## HfS2 (P2_1/m)
r²SCAN results
atomisation energy per atom including spin-orbit effects: 5.68 eV per atom

## perovskite CaIrO3
r²SCAN results
atomisation energy per atom including spin-orbit effects: 5.29 eV per atom

## LaY2TaO7 (Cmcm)
r²SCAN results
atomisation energy per atom including spin-orbit effects: 7.30 eV per atom

## LaMg2TaN4 (Pmn2_1)
r²SCAN results
atomisation energy per atom including spin-orbit effects: 5.60 eV per atom

## Ta2Ni3S8 (Pbam)
r²SCAN results
atomisation energy per atom including spin-orbit effects: 4.88 eV per atom

## KLi6IrO6 (R-3m)
r²SCAN results
atomisation energy per atom including spin-orbit effects: 4.18 eV per atom

## K2PtS2 (Immm)
r²SCAN results
atomisation energy per atom including spin-orbit effects: 3.65 eV per atom